Calculated properties

zinc-blende SiGe in F-43m, Ni on Si's site, an ordered alloy, charge +1, spin 1/2, about C3v symmetry
functional: PBEsol on HSE06 geometries
remark: sensitive to the k-mesh
net spin magnetization summed over all Ge sites: 0.41 electrons
net spin magnetization summed over all Ni sites: 0.30 electrons
net spin magnetization summed over all Si sites: 0.29 electrons